{"formula": "Mo₃Al₅", "sg": "P4/mmm", "case": "+1.5% shear deformation between [110] and [001]", "xc": "GGA-PBEsol", "density of states within about 0.2 eV of the Fermi level [states/eV per atom]": 0.695}
{"formula": "NaZn₂Ge₂", "sg": "I4/mmm", "xc": "LDA", "density of states within about 0.2 eV of the Fermi level [states/eV per atom]": 0.183}
{"formula": "Cu₄GaTaO₈", "sg": "I4̄m2", "xc": "r²SCAN", "net moment [μB per atom]": 0.29}
{"formula": "PdAu3Cu", "sg": "P3m1", "xc": "PET-OMat-S (machine-learned potential)", "energy of formation [eV per atom]": 0.15}
{"formula": "FeNbTe₄", "sg": "P2/m", "xc": "LDA", "remark": "doubtful: it includes the strain energy of another functional's geometry", "energy of formation [eV per atom]": -0.14}
{"formula": "Cd₃ZnS₄", "sg": "P4̄3m", "xc": "GGA-PBEsol", "remark": "doubtful", "static permittivity": 9.7}
{"formula": "Mg2HgSeTe2", "sg": "I-4m2", "case": "+2.4% biaxial strain in the (001) plane", "xc": "GGA-PBEsol", "remark": "without LO-TO splitting", "top optical phonon [cm⁻¹]": 255}
{"formula": "Ni₅Zn₂Al₃", "sg": "P4/mmm", "case": "+2% biaxial strain parallel to (100), zero out-of-plane strain", "xc": "GGA-PBE", "mean distance to the nearest neighbour [Å]": 2.524, "shortest distance from Zn to its first shell of neighbours [Å]": 2.550, "longest distance from Zn to its first shell of neighbours [Å]": 3.046}
{"formula": "Ba2ZrSnO6", "sg": "Fm-3m", "xc": "rigid-ion Morse (force field)", "volume [Å³ per atom]": 14.4}
{"formula": "In₉Al₂GaTe₃Se₉", "sg": "P31m", "case": "under biaxial strain of +2% in the (0001) plane", "xc": "PBE+D3(BJ)", "strain normal to the (0001) plane [%]": -1.219}
{"formula": "Hg₂SSe", "sg": "R3m", "xc": "GGA-PBE", "volume [Å³ per atom]": 29.1}
{"formula": "K₂TaNbO₆", "sg": "R3̄m", "xc": "SevenNet-0 (machine-learned potential)", "energy of formation [eV per atom]": -2.59}